compound; space group; theory; result
monoclinic K2ScSbTe2S2; P2/m, no. 10; SevenNet-0+D3(BJ) (machine-learned potential); volume 29.0 Å3/atom
Cd4SSe2Te; Amm2; PET-OMat-S+D3(BJ) (machine-learned potential); "modulus of rigidity (Hill average) 12.07 GPa; E_Hill 33.39 GPa; Poisson's ratio from the Hill-averaged bulk and shear moduli 0.383; longitudinal sound velocity vl (polycrystalline) 3.423 km s⁻¹; shear sound speed (polycrystalline) 1.488 km s⁻¹; Debye temperature (elastic) 162.5 K"